{"compound": "Mo₂Nb₅Ta₅", "space_group": "C2/m", "system": "(110) surface plane", "method": "r²SCAN", "work function [eV]": 3.82}
{"compound": "Hf₅Sc₃N₈", "space_group": "R3̄m", "system": "(011̄2) surface plane", "method": "r²SCAN", "remark": "on the ScHf3N4 side of (01−12), O next to Hf, H to N", "dissociative chemisorption energy of H₂O with fragments on neighbouring sites at the r²SCAN level [eV]": -0.99}
{"compound": "KGeP", "space_group": "P6₃mc", "method": "r²SCAN+rVV10", "magnetic moment per atom [μB per atom]": 0.00}
{"compound": "GaNd₂Te", "space_group": "Cmcm", "method": "r²SCAN", "remark": "4f levels left out", "calculated band-gap energy [eV]": 0.00}